Computed values

With r2SCAN, we obtain for Ga3Rh (Cmcm) a median phonon energy weighted by contribution to the resistivity at 77 K of 9.5 meV.

Calculations on CaRu2P2 (I4/mmm) with r2SCAN yield a median phonon energy weighted by contribution to the resistivity at 77 K of 12 meV.

Calculations on ScY6Se8 (Fm-3m) with r2SCAN yield a median phonon energy weighted by contribution to the resistivity at 77 K of 12 meV.

Calculations on Pt2YB2C (I4/mmm) with r2SCAN yield a median phonon energy weighted by contribution to the resistivity at 77 K of 9.0 meV.

With PBEsol + SOC, we obtain for GaIrTa (P-62m) a median phonon energy weighted by contribution to the resistivity at 77 K of 14 meV.

Calculations on InAu2Pd5 (I4/mmm) with PBEsol + SOC yield a median phonon energy weighted by contribution to the resistivity at 77 K of 12 meV.

With r2SCAN, we obtain for Ni2BaSi (Pmmn) a median phonon energy weighted by contribution to the resistivity at 77 K of 11 meV.

Calculations on SmPd2Ga2 (I4/mmm) with r2SCAN yield a median phonon energy weighted by contribution to the resistivity at 77 K of 8.9 meV.

With r2SCAN, we obtain for Rh3Er2Si (R-3m) a median phonon energy weighted by contribution to the resistivity at 77 K of 11 meV.

With PBEsol + SOC, we obtain for ordered Hf0.125Ti0.875N (Fm-3m) a median phonon energy weighted by contribution to the resistivity at 77 K of 24 meV.

Calculations on In2Cu (Fm-3m) with r2SCAN yield a median phonon energy weighted by contribution to the resistivity at 77 K of 12 meV.

Calculations on CoYSi2 (Cmcm) with r2SCAN yield a median phonon energy weighted by contribution to the resistivity at 77 K of 13 meV.

With PBEsol + SOC, we obtain for WP2 (C2/m) a median phonon energy weighted by contribution to the resistivity at 77 K of 18 meV.

With r2SCAN, we obtain for α-ZrSi (Pnma) a median phonon energy weighted by contribution to the resistivity at 77 K of 21 meV.

With r2SCAN, we obtain for Sn2Se3 (P-3m1) a median phonon energy weighted by contribution to the resistivity at 77 K of 7.9 meV.

Calculations on AlY3N (Pm-3m) with r2SCAN yield a median phonon energy weighted by contribution to the resistivity at 77 K of 17 meV.

With r2SCAN, we obtain for GaPdY (Pnma) a median phonon energy weighted by contribution to the resistivity at 77 K of 10 meV.

Calculations on Rh3Zn2Sn (P-3m1) with r2SCAN yield a median phonon energy weighted by contribution to the resistivity at 77 K of 14 meV.

Calculations on AlZn3Ca3 (Cmcm) with r2SCAN yield a median phonon energy weighted by contribution to the resistivity at 77 K of 14 meV.

Calculations on NbSe3 (P2_1/m) with PBEsol yield a median phonon energy weighted by contribution to the resistivity at 77 K of 9.5 meV.

Calculations on Hf5Si3 (P63/mcm) with PBEsol + SOC yield a median phonon energy weighted by contribution to the resistivity at 77 K of 13 meV.

With r2SCAN, we obtain for Y2Rh2CuSi3 (Amm2) a median phonon energy weighted by contribution to the resistivity at 77 K of 16 meV.

Calculations on Sc5Si3 (P63/mcm) with r2SCAN yield a median phonon energy weighted by contribution to the resistivity at 77 K of 14 meV.

Calculations on Be13Sr (Fm-3c) with r2SCAN yield a median phonon energy weighted by contribution to the resistivity at 77 K of 20 meV.